Computed values

CoAl (C2/m)
functional: r²SCAN
N(E) within ~0.2 eV of E_F: 0.588 states/eV per atom
average band velocity magnitude at E_F: 2.981 10⁵ m/s
spin polarization ratio near the Fermi energy: -28.07 %
largest local spin magnetic moment μ_spin: 0.906 μ_B

TaNbN (P4/nmm), (100) surface, 7.9 Å film
functional: r²SCAN
N(E) within ~0.2 eV of E_F: 0.642 states/eV per atom

CoNi2Si6 (I4/mmm), (100) slab, 7.6 Å thick layer
functional: PBEsol
N(E) within ~0.2 eV of E_F: 0.280 states/eV per atom

NbWS4 (Pm)
functional: LDA
N(E) within ~0.2 eV of E_F: 0.447 states/eV per atom

CoAgCu2 (P4/mmm), (110) slab, 7.6 Å thick layer
functional: PBE
N(E) within ~0.2 eV of E_F: 0.700 states/eV per atom
spin polarization ratio near the Fermi energy: -58.24 %
largest local spin magnetic moment μ_spin: 1.743 μ_B

Li5TlIn (R3m), (11-20) slab, 9.1 Å thick layer
functional: r²SCAN
remark: doubtful
N(E) within ~0.2 eV of E_F: 0.320 states/eV per atom

Ni2CuSn (Ama2), (100) surface, 6.4 Å film
functional: PBE
N(E) within ~0.2 eV of E_F: 0.667 states/eV per atom

SrNi2As2 (I4/mmm), (101) slab, 11.4 Å thick layer
functional: RPBE
N(E) within ~0.2 eV of E_F: 0.625 states/eV per atom

SnSi2CGe2 (Cm), (010) slab, 5.5 Å thick layer
functional: r²SCAN
N(E) within ~0.2 eV of E_F: 0.282 states/eV per atom

Ta (Im-3m)
functional: r²SCAN
N(E) within ~0.2 eV of E_F: 1.282 states/eV per atom
average band velocity magnitude at E_F: 6.118 10⁵ m/s

MgPb, (100) slab, approximately 11 Å thick, indexed in the ordered unit cell, with Zn on the outermost Mg sites
functional: LDA
N(E) within ~0.2 eV of E_F: 0.433 states/eV per atom

SrLa, (11-20) slab, thickness ~12 Å, Ba replacing the outermost Sr atoms
functional: PBEsol
N(E) within ~0.2 eV of E_F: 2.066 states/eV per atom

LaIrP (I41md), (110) slab, 7.3 Å thick layer
functional: PBEsol
N(E) within ~0.2 eV of E_F: 0.491 states/eV per atom

CsCl-type TaW, (110) slab, 6.9 Å thick layer
functional: PBE
N(E) within ~0.2 eV of E_F: 0.926 states/eV per atom

Co (Fm-3m), (111) slab, 12.0 Å thick layer
functional: PBE
N(E) within ~0.2 eV of E_F: 0.912 states/eV per atom
spin polarization ratio near the Fermi energy: -66.43 %
largest local spin magnetic moment μ_spin: 1.751 μ_B

MnCu5 (P2/m), (001) slab, 19.0 Å thick layer
functional: LDA (VWN)
N(E) within ~0.2 eV of E_F: 0.473 states/eV per atom
spin polarization ratio near the Fermi energy: -30.31 %
largest local spin magnetic moment μ_spin: 3.288 μ_B

B2 HfRu (Pm-3m), (110) surface, 13.6 Å film
functional: r²SCAN
N(E) within ~0.2 eV of E_F: 0.496 states/eV per atom

Ni2GeSi (Pmm2), (110) surface, 9.0 Å film
functional: PBEsol
N(E) within ~0.2 eV of E_F: 0.291 states/eV per atom

beta-brass (CuZn) (Pm-3m), (110) surface, 8.2 Å film
functional: PBEsol
remark: doubtful
N(E) within ~0.2 eV of E_F: 0.301 states/eV per atom

MoP4 (C2/c), (001) slab, 5.4 Å thick layer
functional: PBEsol
N(E) within ~0.2 eV of E_F: 0.355 states/eV per atom

fluorite-type NiSi2, (111) slab, 18.7 Å thick layer
functional: PBEsol
N(E) within ~0.2 eV of E_F: 0.311 states/eV per atom

Fe3Ge (Pm-3m), (111) surface, 4.2 Å film
functional: PBE
N(E) within ~0.2 eV of E_F: 1.097 states/eV per atom
spin polarization ratio near the Fermi energy: -62.00 %
largest local spin magnetic moment μ_spin: 2.362 μ_B

ZrTi2N3 (Immm), (010) slab, 6.6 Å thick layer
functional: PBE
N(E) within ~0.2 eV of E_F: 0.426 states/eV per atom

Zr3Al, (111) slab, around 8 Å in thickness
functional: PBE+rVV10L
N(E) within ~0.2 eV of E_F: 1.808 states/eV per atom

Mg2Ag, (001) film, about 10 Å thick, with Li for the outermost Mg
functional: PBEsol
remark: doubtful
N(E) within ~0.2 eV of E_F: 0.348 states/eV per atom

AuGaPAs (R3m)
functional: r²SCAN
N(E) within ~0.2 eV of E_F: 0.385 states/eV per atom
average band velocity magnitude at E_F: 6.357 10⁵ m/s

InSbTe3 (R3m), sheet, 2 layers
functional: PBE+D3(BJ)
remark: doubtful
N(E) within ~0.2 eV of E_F: 0.117 states/eV per atom

tetragonal BaFe2As2, (101) slab, 11.2 Å thick layer
functional: PBEsol
remark: doubtful
N(E) within ~0.2 eV of E_F: 1.163 states/eV per atom

NbSiC2 (P3m1)
functional: r²SCAN
N(E) within ~0.2 eV of E_F: 0.215 states/eV per atom

FeIr3 (Pm-3m), (111) slab, 8.7 Å thick layer
functional: PBEsol
remark: doubtful
N(E) within ~0.2 eV of E_F: 1.298 states/eV per atom

TiCu, (001) slab, thickness ~12 Å, Zr replacing the outermost Ti atoms
functional: PBEsol
N(E) within ~0.2 eV of E_F: 0.951 states/eV per atom
largest local spin magnetic moment μ_spin: 0.000 μ_B

Sr2N (R-3m), (11-20) surface, 3.8 Å film
functional: r²SCAN+D3(BJ)
remark: doubtful
N(E) within ~0.2 eV of E_F: 0.321 states/eV per atom